{"compound": "Cr3GaHfSe8", "space_group": "R3m", "system": "neutral H_i defect, supercell size: 26 atoms", "method": "r2SCAN", "maximum change in position of a host atom [Å]": 0.082}
{"compound": "Cr4N", "space_group": "Fdd2", "system": "(010) surface, 6.9 Å film", "method": "LDA", "E_vac − E_F [eV]": 4.04}
{"compound": "Ta4HfB6", "space_group": "P2/m", "method": "PBEsol", "computed E_g [eV]": 0.00}
{"compound": "BaZn2Al", "space_group": "R-3m", "method": "HSE12s", "DOS within ~0.2 eV of E_F [states/eV per atom]": 0.543, "average band velocity magnitude at E_F [10⁵ m/s]": 5.803}
{"compound": "Au5Al(10-10) surface", "space_group": "P-62m", "system": "film thickness 8.6 Å", "method": "PBEsol", "remark": "doubtful: the k-mesh, or the interpolation on it, may be too coarse", "E_vac − E_F [eV]": 5.06}
{"compound": "PdPt2Ni5", "space_group": "Cmmm", "method": "EAM (force field)", "K_0 [GPa]": 200}
{"compound": "Hf3AlN", "space_group": "Cmcm", "system": "Ca_Hf defect (14-fold site), 8.33% Ca substitution", "method": "HSE12s", "DOS within ~0.4 eV of E_F [states/eV per atom]": 0.396}
{"compound": "FePt2Au(11-20) surface", "space_group": "R-3m", "system": "film thickness 8.3 Å", "method": "EAM (force field)", "specific surface energy [J/m2]": 2.03}
{"compound": "AgCN4H4", "space_group": "P-1", "system": "neutral H interstitial, 40-atom cell", "method": "HSE06+D3(BJ)", "remark": "doubtful: differences from other cells or methods may come from unequal k-meshes, smearings or other settings", "maximum spin magnetic moment on a single atom [μB]": 0.238}
{"compound": "Ti4InSbN2(11-20) surface", "space_group": "P-6m2", "system": "film thickness 4.7 Å", "method": "r2SCAN+D3(BJ)-ATM", "remark": "doubtful: it includes the strain energy of another functional's geometry", "specific surface energy [J/m2]": 1.75}
{"compound": "Zr3Ge", "space_group": "I-4", "method": "r2SCAN", "DOS within ~0.4 eV of E_F [states/eV per atom]": 0.916}
{"compound": "Mg2Ir3Zn6", "space_group": "C2/m", "system": "neutral V_Ir defect (next to 1 Ir, 3 Mg and 8 Zn), 33-atom supercell, referenced to the pure elements", "method": "r2SCAN", "defect formation energy [eV]": 1.22}
{"compound": "La4Pt3Ag", "space_group": "Pmm2", "system": "Mg_Ag defect, 1 of 4 replaced", "method": "r2SCAN", "DOS within ~0.4 eV of E_F [states/eV per atom]": 0.784}
{"compound": "Y6Zn5Sn", "space_group": "Immm", "system": "neutral B_i defect, 24-atom supercell, referenced to the pure elements", "method": "PBEsol", "defect formation energy [eV]": 0.83}
{"compound": "Mg3Pt3Zn2", "space_group": "P63/mcm", "system": "Ga_Zn defect, 1 of 8 replaced", "method": "r2SCAN", "lattice parameter along the a axis [Å]": 7.689, "c lattice constant [Å]": 5.129, "⟨d_NN⟩ (dopant site, 8-fold coordination) [Å]": 2.647, "relative variation of the volume per atom [%]": 0.194}
{"compound": "ordered Cd0.5Hg0.5S(100) surface", "space_group": "P-4m2", "system": "film thickness 6.2 Å", "method": "PET-OMat-S (machine-learned potential)", "specific surface energy [J/m2]": 0.29}